Relaxed structures from a DFT study of these cases:
- an O vacancy with added H near the interface of Si4O5N2 on Si(001)
- an O vacancy near the interface of Si4O5N2 on Si(001)

They can include metastable forms and reference structures, such as a clean host or a free molecule. Learned potentials proposed many of the starting structures, and made any amorphous part.

A periodic cell (H7N22O53Si154, charge +3), relaxed in r2SCAN:
236
Lattice="11.5491 0 0 0 11.5491 0 -0.5436 -0.5228 28.8671" pbc="T T T"
O 10.923 7.304 0.162
O 0.401 11.353 0.325
O 3.313 11.333 0.356
Si 10.302 11.432 0.48
Si 2.194 3.552 0.62
Si 9.302 3.852 0.552
O 5.162 6.024 0.598
Si 4.591 7.54 0.642
Si 4.961 11.271 0.609
Si 5.199 3.28 0.801
Si 9.476 7.451 0.99
Si 2.286 7.586 0.999
Si 1.85 11.355 1.126
Si 9.562 1.8 1.817
O 5.577 8.087 1.824
Si 5.482 5.235 2.035
Si 1.799 5.525 2.024
Si 9.545 9.584 1.958
Si 5.502 1.472 2.147
Si 1.834 1.843 2.247
Si 9.388 5.523 2.227
Si 5.545 9.665 2.3
Si 1.819 9.404 2.387
Si 7.596 1.727 3.271
Si 11.352 1.868 3.412
Si 7.402 5.601 3.415
Si 11.409 5.557 3.42
Si 7.624 9.661 3.402
Si 3.653 5.546 3.498
Si 11.331 9.472 3.505
Si 3.704 1.727 3.624
Si 3.684 9.562 3.74
Si 7.505 3.658 4.745
Si 7.507 7.611 4.707
Si 7.593 -0.06 4.832
Si 11.368 7.503 4.809
Si 11.369 11.452 4.794
Si 3.704 3.687 4.928
Si 11.383 3.714 4.87
Si 3.71 7.5 4.878
Si 3.653 11.441 5.058
Si 9.416 7.542 6.131
Si 9.482 -0.095 6.203
Si 1.752 3.689 6.24
Si 5.652 3.676 6.221
Si 9.423 3.708 6.168
Si 1.743 7.543 6.184
Si 5.65 7.559 6.186
Si 5.668 11.435 6.228
Si 1.672 -0.104 6.257
Si 9.433 5.638 7.539
Si 1.728 9.481 7.538
Si 9.459 9.485 7.509
Si 1.735 1.79 7.62
Si 5.631 1.776 7.603
Si 9.466 1.805 7.578
Si 1.755 5.636 7.58
Si 5.647 5.631 7.559
Si 5.626 9.487 7.554
Si 3.687 1.765 8.929
Si 7.547 1.769 8.944
Si 3.703 5.646 8.927
Si 7.546 5.643 8.944
Si 11.364 5.645 8.926
Si 3.663 9.507 8.877
Si 7.55 9.5 8.906
Si 11.367 9.497 8.901
Si 11.373 1.79 8.962
Si -0.157 -0.15 10.309
Si 3.671 -0.154 10.289
Si 7.538 -0.148 10.313
Si -0.159 3.709 10.293
Si 3.686 3.688 10.27
Si 7.532 3.695 10.271
Si -0.156 7.598 10.268
Si 3.669 7.611 10.263
Si 7.545 7.592 10.271
Si 5.61 3.703 11.627
Si 9.45 3.658 11.615
Si 9.476 7.624 11.622
Si 5.602 7.676 11.609
Si 1.772 -0.157 11.693
Si 5.582 -0.143 11.66
Si 9.47 -0.141 11.675
Si 1.774 3.666 11.652
Si 1.753 7.58 11.666
Si 9.491 5.631 12.832
Si 5.547 5.711 12.844
Si 5.579 1.776 13.013
Si 1.766 5.604 12.963
Si 1.751 1.756 13.079
Si 9.461 1.77 13.051
Si 1.811 9.486 13.093
Si 5.634 9.544 13.104
Si 9.463 9.513 13.068
Si 7.529 5.801 14.042
Si -0.207 5.459 14.247
Si 3.706 5.686 14.311
Si 3.694 1.821 14.439
Si 7.502 1.753 14.383
Si -0.156 9.443 14.418
Si -0.19 1.711 14.474
Si 3.734 9.465 14.519
Si 7.579 9.656 14.515
Si 7.35 3.884 15.288
Si -0.112 7.383 15.525
Si 7.526 7.582 15.582
Si 3.635 3.815 15.743
Si 3.779 -0.103 15.802
Si -0.244 3.638 15.833
Si -0.191 -0.234 15.882
Si 3.744 7.489 15.871
Si 7.663 0.025 16.069
Si 9.091 3.91 16.755
Si 5.643 4.463 16.801
Si 9.488 7.134 16.758
Si 1.695 6.889 16.927
Si 1.79 0.162 17.007
H 1.77 1.662 17.039
Si 5.785 6.817 16.95
Si 1.727 4.386 17.056
Si 5.61 -0.032 17.32
N 9.302 5.488 17.402
Si 9.719 0.21 17.614
O 8.375 2.791 17.811
O 1.364 7.835 18.233
O 5.414 10.128 18.238
O 6.087 3.975 18.344
N 5.662 1.366 18.416
N 9.775 7.717 18.402
O 1.998 3.713 18.533
O 6.29 6.99 18.506
Si 6.93 2.612 18.597
O 9.183 10.397 18.755
Si 9.722 6.054 18.938
Si 1.851 -0.077 19.33
O 11.157 5.501 19.435
H 8.578 10.88 19.395
O 3.422 8.667 19.531
Si 9.347 8.858 19.546
Si 4.432 9.939 19.549
N 3.566 -0.105 19.593
Si 1.819 8.361 19.686
Si 4.538 1.325 19.776
Si 10.841 1.298 19.948
N 1.019 1.478 19.872
Si 7.104 6.997 19.91
Si 1.915 3.039 20.009
N 1.182 9.978 20.041
O 7.435 2.285 20.088
N 8.51 5.931 20.111
N 7.761 8.605 20.098
N 3.465 2.502 20.563
O 7.549 -0.343 20.732
O 1.376 7.102 20.689
O 10.582 -0.034 20.829
O 10.126 2.474 20.817
Si 0.455 5.707 20.816
O 10.376 9.008 20.816
O 5.376 9.696 20.845
O 1.308 4.282 20.95
H 6.103 6.705 20.933
Si 6.967 9.709 21.121
Si 7.047 1.171 21.216
Si -0.085 10.197 21.185
N 5.373 1.149 21.324
Si 9.024 5.638 21.731
N 10.755 5.867 22.022
H 2.914 0.491 22.078
Si 3.878 1.594 22.069
Si 9.264 2.651 22.221
O 8.631 4.135 22.186
O 8.025 1.602 22.422
O 8.097 6.7 22.537
O 7.306 9.291 22.65
O 0.533 10.428 22.663
Si 7.237 7.809 23.336
O 5.65 7.425 23.364
O 10.205 2.427 23.505
O 3.96 2.039 23.633
Si 10.966 6.161 23.717
H 1.24 4.702 23.75
O 10.803 7.745 24.066
Si 1.017 10.91 24.171
H 7.078 4.369 24.344
N 0.867 5.463 24.305
O 3.236 8.103 24.33
O 2.531 -0.068 24.363
O 9.643 5.529 24.439
O 0.076 0.577 24.646
Si 4.711 7.518 24.683
Si 3.594 1.04 24.909
Si 10.492 1.685 24.915
N 7.848 7.744 24.929
N 0.883 9.491 25.109
N 7.114 4.951 25.17
Si 8.393 6.077 25.32
Si 10.91 8.762 25.334
O 4.929 0.279 25.42
O 4.602 6.036 25.373
O 9.797 9.928 25.415
Si 2.203 8.513 25.533
O 9.208 0.938 25.566
N 5.388 8.626 25.819
O 10.981 2.821 25.946
Si 1.356 5.561 25.958
Si 7.07 8.835 26.037
N 7.285 10.558 26.025
O 3.037 1.955 26.123
Si 5.736 5.154 26.161
O 1.813 7.09 26.209
Si 8.912 11.034 26.218
O 2.482 4.48 26.396
Si 5.948 -0.072 26.646
O 10.881 7.931 26.718
O 2.96 9.392 26.652
N 5.101 3.678 26.788
N 8.879 6.152 26.946
Si 3.408 3.292 26.992
N 0.013 5.269 27.009
Si 4.456 9.11 27.16
O 6.509 1.303 27.302
Si -0.399 3.63 27.325
O 6.294 6.039 27.418
Si 10.467 6.525 27.42
O 7.463 8.387 27.557
O 9.252 -0.505 27.816
Si 6.089 2.759 27.908
Si 7.63 6.798 27.939
N 5.103 10.55 27.879
O 0.72 2.831 28.174
O 4.379 7.905 28.221
O 9.898 3.596 28.32
O 7.428 3.462 28.483
H 1.215 7.317 28.517
N 3.192 2.982 28.721

A periodic cell (H7N22O53Si154, charge +3), relaxed in r2SCAN:
236
Lattice="11.5491 0 0 0 11.5491 0 -0.5436 -0.5228 28.8671" pbc="T T T"
O 10.916 7.321 0.158
O 3.312 11.326 0.338
O 0.409 11.356 0.315
Si 9.305 3.839 0.525
Si 10.317 11.405 0.535
O 5.147 6.029 0.583
Si 4.576 7.544 0.645
Si 4.954 11.269 0.638
Si 2.209 3.582 0.728
Si 5.182 3.281 0.833
Si 9.479 7.459 1.017
Si 2.282 7.589 1.023
Si 1.857 11.357 1.134
Si 9.576 1.795 1.802
O 5.589 8.083 1.804
Si 5.486 5.243 2.024
Si 9.566 9.578 1.988
Si 5.499 1.464 2.149
Si 1.82 5.545 2.068
Si 9.419 5.504 2.202
Si 1.855 1.825 2.267
Si 5.555 9.662 2.284
Si 1.827 9.421 2.387
Si 7.604 1.716 3.257
Si 11.36 1.853 3.413
Si 7.42 5.588 3.388
Si 11.419 5.551 3.435
Si 7.628 9.644 3.397
Si 3.684 5.561 3.518
Si 11.353 9.446 3.525
Si 3.717 1.71 3.647
Si 3.706 9.553 3.733
Si 7.512 3.642 4.718
Si 7.516 7.591 4.688
Si 7.597 -0.071 4.814
Si 11.367 7.487 4.816
Si 11.371 11.44 4.783
Si 3.716 3.68 4.917
Si 11.386 3.695 4.861
Si 3.72 7.508 4.878
Si 3.66 11.428 5.056
Si 9.416 7.516 6.127
Si 1.759 3.665 6.224
Si 5.665 3.654 6.203
Si 9.422 3.686 6.154
Si 1.751 7.516 6.177
Si 5.665 7.538 6.173
Si 1.678 11.416 6.244
Si 5.678 11.408 6.214
Si 9.488 11.427 6.187
Si 5.658 5.608 7.533
Si 9.424 5.614 7.527
Si 1.719 9.455 7.521
Si 5.634 9.463 7.537
Si 9.454 9.461 7.496
Si 1.734 1.764 7.596
Si 5.638 1.752 7.578
Si 9.463 1.779 7.557
Si 1.75 5.609 7.56
Si 3.663 9.469 8.848
Si 3.689 1.731 8.894
Si 7.548 1.739 8.925
Si 11.374 1.757 8.937
Si 3.706 5.599 8.887
Si 7.54 5.607 8.93
Si 11.361 5.607 8.904
Si 7.551 9.467 8.892
Si 11.367 9.459 8.884
Si 3.687 3.651 10.233
Si -0.165 7.559 10.248
Si 3.659 7.56 10.217
Si 3.661 11.36 10.25
Si -0.165 -0.185 10.284
Si 7.528 -0.181 10.291
Si -0.167 3.674 10.271
Si 7.526 3.661 10.254
Si 7.533 7.56 10.256
Si 5.565 -0.188 11.622
Si 9.462 -0.184 11.643
Si 1.777 3.635 11.61
Si 9.443 3.623 11.59
Si 5.598 3.656 11.595
Si 1.757 7.519 11.624
Si 5.578 7.603 11.569
Si 9.47 7.563 11.595
Si 1.771 -0.193 11.656
Si 9.494 5.583 12.828
Si 5.556 5.65 12.826
Si 1.776 5.558 12.944
Si 1.749 1.732 13.029
Si 5.555 1.729 12.977
Si 9.439 1.729 13.012
Si 1.816 9.434 13.037
Si 5.561 9.477 13.034
Si 9.443 9.463 13.022
Si 7.532 5.695 14.032
Si -0.192 5.42 14.227
Si 7.476 1.69 14.33
Si 3.721 5.64 14.286
Si -0.148 9.359 14.328
Si -0.196 1.72 14.394
Si 3.675 1.805 14.407
Si 7.503 9.493 14.389
Si 3.703 9.436 14.51
Si 7.377 3.792 15.313
Si -0.116 7.345 15.515
Si 7.52 7.482 15.56
Si -0.23 -0.261 15.727
Si 3.661 3.782 15.737
Si 3.704 -0.103 15.796
Si -0.235 3.604 15.821
Si 3.764 7.447 15.842
Si 7.433 -0.162 15.881
Si 9.486 7.07 16.744
Si 9.127 3.835 16.777
Si 5.676 4.396 16.812
Si 5.788 6.756 16.947
Si 1.721 6.853 16.871
Si 1.686 0.25 16.952
H 1.629 1.746 16.994
Si 1.744 4.372 17.01
Si 9.431 11.206 17.078
Si 5.524 -0.068 17.32
N 9.3 5.429 17.431
O 8.464 2.683 17.854
O 1.454 7.798 18.234
O 5.288 10.095 18.237
O 6.149 3.898 18.35
N 9.752 7.685 18.39
N 5.713 1.301 18.459
O 2.033 3.758 18.537
O 6.27 6.987 18.509
O 9.54 10.351 18.486
Si 7.008 2.549 18.623
Si 9.687 6.049 18.953
H 0.376 9.902 19.064
Si 1.888 0.079 19.263
Si 9.316 8.979 19.382
O 11.127 5.498 19.479
Si 4.426 9.981 19.619
N 3.541 -0.057 19.657
Si 1.862 8.261 19.694
O 3.397 8.72 19.747
Si 4.593 1.36 19.813
Si 7.107 7.094 19.892
N 1.035 10.002 19.85
N 1.099 1.599 20.014
Si 2.043 3.196 20.033
N 7.753 8.724 19.999
O 7.488 2.298 20.145
N 8.476 5.981 20.135
N 3.549 2.594 20.575
Si -0.389 1.5 20.707
O 1.332 7.126 20.74
O 10.321 9.091 20.738
O 7.615 -0.272 20.878
Si 0.398 5.724 20.861
H 6.117 6.886 20.947
O 5.417 9.801 20.867
O 10.626 0.05 20.989
O 1.347 4.354 20.99
Si 7.023 9.787 21.12
O 10.219 2.638 21.212
Si -0.14 10.175 21.225
Si 7.076 1.205 21.286
N 5.391 1.187 21.362
Si 8.972 5.72 21.757
H 2.897 0.623 22.084
Si 3.92 1.674 22.11
N 10.713 5.874 22.054
O 8.493 4.252 22.27
Si 9.127 2.809 22.502
O 8.09 6.802 22.545
O 7.955 1.702 22.551
O 7.325 9.323 22.64
O 0.706 10.356 22.567
O 5.628 7.48 23.376
Si 7.211 7.873 23.367
O 3.979 2.096 23.67
O 10.044 2.618 23.78
H 1.14 4.666 23.805
Si 10.938 6.194 23.752
O 10.8 7.793 24.036
Si 1.03 10.92 24.147
H 6.996 4.477 24.313
N 0.839 5.485 24.316
O 3.212 8.131 24.329
O 2.502 0.01 24.363
O -0.026 0.576 24.372
O 9.606 5.587 24.46
Si 4.69 7.55 24.702
Si 3.592 1.089 24.949
Si 10.518 1.683 25.02
N 7.822 7.789 24.953
N 0.861 9.527 25.095
N 7.077 4.992 25.178
Si 10.887 8.784 25.336
O 4.914 0.301 25.43
O 4.577 6.064 25.378
Si 8.35 6.12 25.351
O 9.782 9.95 25.421
Si 2.184 8.535 25.539
O 9.276 0.939 25.718
N 5.358 8.66 25.831
O -0.323 2.708 26.021
Si 1.331 5.574 25.982
N 7.271 10.586 26.039
O 3.014 1.99 26.148
Si 7.036 8.865 26.073
Si 5.703 5.182 26.189
O 1.779 7.112 26.198
Si 8.901 11.016 26.294
O 2.457 4.5 26.417
O 2.933 9.428 26.643
Si 5.932 -0.047 26.674
O 10.867 7.917 26.688
N 5.076 3.706 26.808
Si 3.388 3.323 27.045
N -0.022 5.261 27.006
N 8.845 6.181 26.965
Si 4.425 9.141 27.181
O 6.497 1.338 27.299
Si -0.378 3.613 27.369
O 6.272 6.074 27.428
Si 10.441 6.525 27.428
O 7.43 8.411 27.585
Si 6.059 2.78 27.942
N 5.088 10.571 27.886
O 9.223 10.947 27.874
Si 7.606 6.823 27.981
O 9.792 3.523 28.159
O 4.33 7.914 28.209
O 0.666 2.883 28.336
O 7.379 3.498 28.534
H 1.214 7.289 28.533
N 3.171 3 28.75

A periodic cell (H7N22O53Si154, charge +3), relaxed in r2SCAN:
236
Lattice="11.5491 0 0 0 11.5491 0 -0.5436 -0.5228 28.8671" pbc="T T T"
O 10.912 7.324 0.17
O 0.39 11.35 0.342
O 3.307 11.329 0.365
Si 10.291 11.41 0.508
Si 9.293 3.858 0.569
O 5.159 6.021 0.603
Si 4.586 7.537 0.64
Si 4.955 11.271 0.609
Si 2.229 3.56 0.668
Si 5.221 3.281 0.802
Si 9.462 7.45 0.992
Si 2.284 7.58 1.004
Si 1.843 11.352 1.133
Si 9.557 1.794 1.818
O 5.584 8.088 1.811
Si 5.483 5.235 2.04
Si 1.805 5.528 2.048
Si 9.536 9.571 1.978
Si 5.506 1.468 2.148
Si 9.372 5.526 2.239
Si 1.841 1.835 2.263
Si 5.543 9.661 2.298
Si 1.812 9.397 2.389
Si 7.596 1.715 3.272
Si 11.348 1.855 3.41
Si 11.401 5.544 3.42
Si 7.393 5.599 3.426
Si 7.615 9.653 3.408
Si 3.658 5.54 3.507
Si 11.327 9.456 3.51
Si 3.711 1.71 3.629
Si 3.681 9.55 3.735
Si 7.498 3.645 4.741
Si 7.498 7.606 4.71
Si 7.589 -0.069 4.833
Si 11.36 7.487 4.807
Si 11.363 11.438 4.789
Si 3.701 3.673 4.924
Si 11.372 3.698 4.864
Si 3.709 7.493 4.877
Si 3.654 11.424 5.057
Si 9.408 7.524 6.127
Si 1.744 3.665 6.224
Si 5.648 3.655 6.214
Si 9.414 3.688 6.163
Si 1.737 7.522 6.171
Si 5.645 7.546 6.183
Si 1.668 11.424 6.245
Si 5.666 11.415 6.226
Si 9.479 11.435 6.199
Si 5.639 5.612 7.541
Si 9.42 5.618 7.529
Si 1.72 9.458 7.522
Si 5.621 9.469 7.548
Si 9.451 9.464 7.503
Si 1.726 1.768 7.602
Si 5.624 1.756 7.594
Si 9.458 1.784 7.571
Si 1.742 5.611 7.556
Si 3.676 1.738 8.908
Si 7.538 1.745 8.935
Si 11.368 1.764 8.947
Si 3.688 5.614 8.891
Si 7.531 5.617 8.929
Si 11.356 5.618 8.904
Si 3.652 9.477 8.858
Si 7.542 9.471 8.898
Si 11.364 9.467 8.887
Si 3.674 3.666 10.235
Si -0.162 7.564 10.248
Si 3.647 7.569 10.224
Si -0.161 -0.18 10.288
Si 3.655 -0.184 10.262
Si 7.522 -0.176 10.299
Si -0.166 3.684 10.271
Si 7.516 3.672 10.258
Si 7.526 7.562 10.259
Si 5.558 -0.178 11.634
Si 9.462 -0.178 11.643
Si 1.772 3.65 11.62
Si 9.443 3.636 11.586
Si 5.585 3.673 11.601
Si 1.749 7.537 11.644
Si 5.565 7.616 11.574
Si 9.468 7.573 11.593
Si 1.766 -0.188 11.674
Si 9.499 5.594 12.825
Si 5.532 5.668 12.835
Si 1.755 1.743 13.034
Si 5.535 1.747 12.979
Si 9.452 1.739 13.003
Si 1.774 5.57 12.953
Si 5.548 9.482 13.045
Si 9.448 9.466 13.021
Si 1.812 9.444 13.063
Si 7.525 5.724 14.016
Si -0.192 5.424 14.239
Si 7.477 1.722 14.299
Si 3.705 5.657 14.317
Si -0.186 1.727 14.402
Si 3.664 1.807 14.437
Si -0.164 9.37 14.362
Si 7.503 9.5 14.383
Si 3.697 9.444 14.54
Si 7.375 3.821 15.283
Si -0.108 7.339 15.531
Si 7.522 7.489 15.562
Si -0.148 -0.238 15.743
Si 3.669 -0.101 15.827
Si 7.404 -0.125 15.837
Si -0.211 3.61 15.829
Si 3.648 3.794 15.757
Si 3.743 7.456 15.882
Si 9.13 3.828 16.747
Si 5.684 4.405 16.805
Si 9.488 7.051 16.753
H 1.639 1.686 17.006
Si 5.789 6.766 16.957
Si 1.696 6.895 16.963
Si 9.427 11.092 16.976
Si 1.701 0.191 17.092
Si 1.75 4.378 17.087
Si 5.519 -0.063 17.317
N 9.313 5.406 17.419
O 8.425 2.633 17.729
O 1.382 7.882 18.244
O 5.362 10.081 18.192
O 6.182 3.903 18.32
N 5.725 1.311 18.416
N 9.758 7.66 18.371
O 9.445 10.299 18.368
O 6.313 6.96 18.496
Si 7.015 2.53 18.584
O 2.037 3.697 18.554
H 10.381 1.599 18.824
Si 9.725 6.029 18.951
Si 1.888 -0.012 19.44
Si 9.37 8.966 19.381
O 11.168 5.489 19.455
N 3.612 -0.074 19.598
O 3.433 8.682 19.576
Si 4.45 9.946 19.563
Si 1.824 8.404 19.714
Si 4.617 1.338 19.801
Si 7.153 7.071 19.887
N 7.799 8.688 19.985
N 1.155 1.53 20.058
O 7.543 2.267 20.077
Si 2.025 3.086 20.066
N 8.512 5.949 20.125
N 1.226 10.027 20.091
Si 10.976 1.491 20.174
N 3.592 2.568 20.577
O 1.363 7.141 20.698
O 10.368 9.101 20.688
O 7.632 -0.311 20.82
O 10.615 0.053 20.801
Si 0.47 5.73 20.831
O 5.44 9.738 20.816
H 6.154 6.856 20.932
O 1.393 4.348 20.967
O 10.307 2.612 21.128
Si 7.043 9.756 21.081
Si 7.142 1.181 21.241
Si -0.109 10.258 21.158
N 5.46 1.181 21.336
Si 9.024 5.67 21.743
N 10.763 5.875 22.034
H 3.013 0.538 22.075
Si 3.977 1.641 22.084
O 8.581 4.2 22.251
Si 9.266 2.748 22.382
O 8.056 1.664 22.477
O 8.117 6.738 22.549
O 7.337 9.285 22.608
O 0.473 10.447 22.665
Si 7.236 7.835 23.328
O 5.648 7.449 23.364
O 4.009 2.069 23.656
O 10.105 2.572 23.729
Si 10.971 6.177 23.727
H 1.235 4.707 23.772
O 10.811 7.763 24.07
Si 0.978 10.942 24.158
O 2.487 -0.008 24.34
H 7.073 4.407 24.328
N 0.868 5.473 24.323
O 3.226 8.119 24.326
O 9.652 5.556 24.462
O 0.021 0.599 24.636
Si 4.702 7.529 24.676
Si 3.58 1.061 24.906
N 7.836 7.762 24.931
Si 10.47 1.704 25.028
N 0.873 9.523 25.109
N 7.113 4.967 25.169
Si 8.389 6.099 25.32
Si 10.905 8.781 25.336
O 4.89 0.264 25.43
O 4.597 6.043 25.365
O 9.784 9.938 25.428
Si 2.192 8.538 25.525
O 9.2 0.948 25.686
N 5.372 8.629 25.823
Si 1.356 5.582 25.974
Si 7.053 8.838 26.041
N 7.266 10.559 26.029
O 3.028 1.978 26.125
O 11.022 2.787 26.073
Si 5.732 5.165 26.154
O 1.807 7.115 26.21
Si 8.892 11.018 26.256
O 2.482 4.505 26.43
Si 5.927 -0.075 26.643
O 2.95 9.415 26.647
O 10.878 7.948 26.722
N 5.101 3.689 26.789
N 8.872 6.17 26.95
Si 3.409 3.306 27.001
N 0.019 5.294 27.034
Si 4.439 9.114 27.16
O 6.488 1.302 27.294
Si -0.377 3.664 27.399
O 6.285 6.042 27.422
Si 10.459 6.545 27.425
O 7.441 8.393 27.565
Si 6.095 2.764 27.895
Si 7.619 6.805 27.94
N 5.094 10.547 27.885
O 9.214 10.974 27.857
O 4.349 7.905 28.217
O 0.729 2.859 28.251
O 9.924 3.669 28.398
O 7.452 3.447 28.454
H 1.213 7.305 28.522
N 3.21 2.983 28.735

A periodic cell (H7N22O53Si154, charge +3), relaxed in r2SCAN:
236
Lattice="11.5491 0 0 0 11.5491 0 -0.5436 -0.5228 28.8671" pbc="T T T"
O 10.915 7.283 0.154
O 0.394 11.345 0.339
O 3.311 11.321 0.345
Si 10.295 11.394 0.498
Si 9.3 3.837 0.57
O 5.176 6.007 0.611
Si 4.601 7.52 0.636
Si 4.96 11.242 0.586
Si 2.237 3.552 0.664
Si 5.239 3.272 0.806
Si 9.462 7.432 0.967
Si 2.293 7.582 0.989
Si 1.852 11.35 1.122
Si 9.555 1.779 1.817
O 5.571 8.078 1.828
Si 1.803 5.532 2.038
Si 9.534 9.555 1.967
Si 5.506 1.448 2.139
Si 5.49 5.228 2.052
Si 9.363 5.52 2.233
Si 1.843 1.831 2.262
Si 5.535 9.655 2.301
Si 1.816 9.395 2.385
Si 7.591 1.718 3.271
Si 11.346 1.858 3.405
Si 7.393 5.616 3.437
Si 11.395 5.56 3.411
Si 7.612 9.66 3.408
Si 3.654 5.552 3.508
Si 11.326 9.463 3.504
Si 3.714 1.715 3.626
Si 3.676 9.562 3.742
Si 7.493 3.656 4.739
Si 7.486 7.624 4.727
Si 7.581 -0.059 4.837
Si 11.35 7.499 4.811
Si 11.354 11.448 4.79
Si 3.694 3.683 4.923
Si 11.362 3.711 4.854
Si 3.698 7.505 4.888
Si 3.645 11.438 5.064
Si 9.4 7.556 6.14
Si 1.656 -0.1 6.25
Si 5.656 -0.1 6.236
Si 9.47 -0.087 6.205
Si 1.73 3.689 6.217
Si 5.642 3.686 6.212
Si 9.407 3.714 6.16
Si 1.723 7.547 6.182
Si 5.629 7.582 6.207
Si 9.407 5.643 7.533
Si 1.7 9.488 7.534
Si 9.437 9.5 7.519
Si 1.707 1.799 7.603
Si 5.613 1.797 7.601
Si 9.446 1.818 7.575
Si 1.723 5.628 7.559
Si 5.624 5.637 7.551
Si 5.598 9.516 7.575
Si 3.656 1.806 8.906
Si 7.527 1.798 8.945
Si 3.666 5.638 8.897
Si 7.518 5.655 8.938
Si 11.338 5.652 8.915
Si 3.619 9.54 8.888
Si 7.528 9.528 8.919
Si 11.347 9.52 8.909
Si 11.353 1.811 8.955
Si 3.634 7.597 10.209
Si -0.192 -0.117 10.314
Si 3.601 -0.087 10.277
Si 7.508 -0.111 10.324
Si -0.189 3.723 10.293
Si 3.639 3.706 10.278
Si 7.497 3.717 10.282
Si -0.176 7.606 10.252
Si 7.517 7.605 10.262
Si 5.515 -0.123 11.62
Si 5.563 3.702 11.631
Si 9.425 3.679 11.617
Si 1.747 7.613 11.627
Si 5.544 7.638 11.559
Si 9.455 7.643 11.601
Si 9.445 -0.103 11.693
Si 1.713 -0.034 11.722
Si 1.726 3.724 11.678
Si 9.507 5.655 12.822
Si 5.542 5.704 12.857
Si 5.471 1.768 13.008
Si 1.77 5.672 12.978
Si 1.838 9.546 12.993
Si 5.521 9.517 12.986
Si 9.441 9.524 13.044
Si 9.384 1.818 13.086
Si 1.604 1.894 13.195
Si 7.554 5.742 14.028
Si -0.205 5.655 14.264
Si 3.706 5.723 14.333
Si 7.425 9.517 14.338
Si -0.083 9.598 14.289
Si 7.397 1.629 14.357
Si 3.596 1.846 14.476
Si 3.695 9.507 14.504
Si 11.145 1.936 14.684
Si 7.26 3.793 15.217
Si 7.588 7.511 15.527
Si -0.015 7.593 15.486
Si -0.269 -0.154 15.828
Si 3.629 -0.079 15.841
Si 3.612 3.848 15.762
Si 7.45 -0.239 15.909
Si 3.788 7.536 15.877
Si -0.29 4.177 16.13
Si 9.589 8.074 16.64
Si 8.794 3.62 16.835
Si 5.636 4.428 16.829
Si 5.845 6.795 16.908
Si 1.747 7.011 16.975
Si 9.436 10.437 16.958
Si 1.654 0.209 17.105
H 1.664 1.709 17.079
Si 1.825 4.508 17.194
Si 5.496 -0.117 17.306
N 9.913 4.759 17.351
O 8.239 2.403 17.748
O 5.318 10.026 18.173
O 6.146 3.862 18.318
N 9.783 7.588 18.31
O 1.361 7.929 18.277
O 6.403 6.946 18.433
N 5.624 1.239 18.456
O 2.102 3.72 18.604
O 9.539 10.277 18.61
Si 6.861 2.432 18.652
Si 9.91 5.915 18.735
H 10.361 1.477 18.842
Si 1.869 -0.056 19.447
O -0.2 5.555 19.387
Si 9.445 8.872 19.469
N 3.582 -0.162 19.647
O 3.447 8.612 19.593
Si 4.449 9.88 19.567
Si 7.262 6.956 19.814
Si 1.84 8.389 19.757
Si 4.567 1.239 19.863
N 8.656 5.828 19.933
N 7.86 8.576 20.023
N 1.146 1.5 20.058
O 7.422 2.244 20.137
Si 2.029 3.046 20.097
N 1.23 9.994 20.125
Si 10.963 1.409 20.183
N 3.584 2.503 20.62
O 1.436 7.12 20.746
O 7.618 -0.366 20.836
Si 0.538 5.717 20.829
H 6.264 6.599 20.822
O 10.433 8.981 20.788
O 5.474 9.645 20.783
O 10.643 -0.002 20.899
O 1.414 4.31 21.002
O 10.284 2.551 21.105
Si 7.07 9.677 21.069
Si -0.085 10.195 21.214
Si 7.1 1.11 21.288
N 5.416 1.068 21.398
Si 9.082 5.597 21.615
N 10.795 5.826 21.987
H 2.947 0.514 22.129
Si 3.946 1.585 22.134
O 8.599 4.16 22.186
Si 9.258 2.698 22.365
O 8.159 6.689 22.4
O 8.04 1.622 22.494
O 7.347 9.215 22.602
O 0.524 10.376 22.707
O 5.679 7.35 23.325
Si 7.272 7.736 23.261
O 3.996 2.034 23.697
O 10.107 2.527 23.712
Si 10.979 6.119 23.689
H 1.238 4.641 23.751
O 10.839 7.703 24.056
Si 1.003 10.893 24.192
H 7.081 4.339 24.306
N 0.871 5.409 24.299
O 3.251 8.059 24.305
O 2.511 -0.067 24.389
O 9.658 5.493 24.412
O 0.044 0.562 24.642
Si 4.731 7.464 24.638
Si 3.595 1.012 24.943
N 7.866 7.678 24.871
Si 10.477 1.661 25.013
N 7.131 4.894 25.15
N 0.895 9.468 25.132
O 4.617 5.984 25.339
Si 8.409 6.024 25.293
Si 10.928 8.72 25.324
O 4.922 0.225 25.431
O 9.803 9.879 25.416
Si 2.221 8.476 25.512
O 9.21 0.892 25.661
N 5.404 8.568 25.783
Si 1.366 5.523 25.949
Si 7.087 8.779 25.977
N 7.288 10.506 26.002
O 11.005 2.743 26.073
Si 5.749 5.106 26.133
O 3.045 1.91 26.175
O 1.826 7.053 26.189
Si 8.912 10.964 26.238
O 2.494 4.446 26.4
Si 5.959 -0.125 26.638
O 2.99 9.343 26.635
O 10.89 7.891 26.71
N 5.115 3.637 26.782
N 8.892 6.1 26.924
Si 3.422 3.266 27.007
N 0.037 5.244 27.022
Si 4.485 9.054 27.134
O 6.508 1.25 27.308
Si -0.366 3.619 27.396
O 6.303 5.989 27.396
Si 10.473 6.49 27.411
O 7.482 8.337 27.501
O 9.226 10.937 27.842
Si 6.113 2.721 27.892
Si 7.638 6.755 27.902
N 5.12 10.493 27.873
O 0.755 2.821 28.236
O 4.407 7.855 28.203
O 7.475 3.412 28.431
O 9.956 3.638 28.425
H 1.213 7.312 28.511
N 3.226 2.982 28.746
